DFT results

With r2SCAN, we obtain for oxygen interstitial defect in a-Ga-Zn-O, Ga/Zn = 5/1 (site relaxing to an O–O peroxide dimer in the 0 charge state, with neighbors Ga at 1.88 Å and Zn at 2.33 Å on one end, Ga at 1.96 Å and Zn at 2.05 Å on the other) (remark: a learned potential made the glass; not checked against measurements, and a related check on crystals missed; the RPA puts such levels lower in energy; one site in one model) a (0/2-) charge transition level below the CBM of 1.06 eV.

With r2SCAN molecular dynamics, we obtain for a knocked-on carbon atom in C (carbon) [Fd-3m] (T = 0 K, 184 atoms, CN = 4 (C), initial velocity along [-1 0.19 0], 47° off the PKA→bonded neighbor vector, impact parameter b = 0.7 Å to C 3.5 Å ahead) a maximum excursion d$_{max}$ of the primary knock-on atom (PKA) following a recoil of 35.7 eV of 3.14 angstrom.

With r2SCAN+rVV10, we obtain for one Ni atom on free-standing pristine monolayer InSe (remark: not checked against measurements) a through-sheet diffusion barrier from the deepest site of 1.42 eV.

Calculations on Si–O bond cleavage in Si(OH)$_3$-OAl(OH)$_2$(H$_2$O) (aluminum silicate cluster model) by HF in aqueous solution (extra explicit waters: 3, etchant: 1 M, mechanism: associative) with ωB97M-V/SMD//B3LYP-D4 (remark: this method missed its lab check; the metal has fewer neighbors than in many solids, so may react far more easily than its film; the metal may hold too few waters; forms with a further bridge, which can be much lower, were left out) yield a gas-phase electronic term ΔE‡_gas of the Gibbs energy of activation at 25 °C of 6.2 kJ/mol, a ΔΔG‡_solv (continuum model, 25 °C) of 29.5 kJ/mol, a zero-point component ΔE$_{ZPE}$ of the Gibbs activation energy at 25 °C of 9.2 kJ/mol, a thermal enthalpy term in the activation free energy at 25 °C of -8.2 kJ/mol and a −TΔS‡ at 25 °C of 21.4 kJ/mol.

With r2SCAN, we obtain for an O atom (bonded to 2 In and 1 Zn; 3.04 Å from the defect) at an O vacancy holding two H (charge +2; as one H on metal and a hydroxyl; the missing O was bonded to 2 Ga and 1 Zn; nearest metals Ga at 1.8 Å, Ga at 1.9 Å, Zn at 2.1 Å, Ga at 2.5 Å and Ga at 3.7 Å) in amorphous multicomponent oxide with In, Ga and Zn cations in a mole ratio of 2:1:1 (remark: such values missed their lab check; a learned potential made the glass) a nuclear quadrupole coupling constant C_Q of ¹⁷O of 5.67 MHz and a quadrupole asymmetry parameter η of 0.32.

With PBEsol on r2SCAN+rVV10 geometries, we obtain for rutile TiO2 ((111) film clamped to the lattice of IrO2, space group C2/m, the ideal rutile cell's axes a ≤ b) (remark: not checked against measurements; its symmetry isn't settled) an a-axis Born effective charge averaged over the Ti atoms of 6.14 e, a site-averaged b-axis Born effective charge of titanium of 6.14 e, a site-averaged BEC of Ti along c of 7.41 e, an a-axis Born effective charge averaged over the O atoms of -3.07 e, a site-averaged b-axis Born effective charge of oxygen of -3.07 e and a site-averaged BEC of O along c of -3.71 e.

With a collision-limit estimate on PBE0-D3(BJ), we obtain for the gas-phase reaction [Li(NH2)]2 → 2 Li(NH2) (remark: not checked against measurements) an upper bound on log10(k∞/s⁻¹) at 200 °C of -10.5, an upper bound on log10(k∞/s⁻¹) at 300 °C of -5.6 and an upper bound on log10(k∞/s⁻¹) at 400 °C of -2.2.

With optB88-vdW//r2SCAN+rVV10, we obtain for the reaction [I]* + HfCp(NMe2)3 → NMe2* + [I]Hf(C5H5)(NMe2)2 (HfCp(NMe2)3 = (cyclopentadienyl)tris(dimethylamido)hafnium) at a full inhibitor layer of iodoethane (bound by EtI → C2H4* + I* + ½ H2; 2.7 per nm²) on bare W(110) surface (1.48 nm² of surface per supercell) (remark: not checked against measurements) a transition-state energy referenced to the reactants at infinite separation of 0.95 eV, an activation energy E$_a$ referenced to the adsorbed state of 1.87 eV, an E(adsorbed products) − E(separated reactants) of -0.37 eV and a ΔE, separated reactants → separated products of 0.21 eV.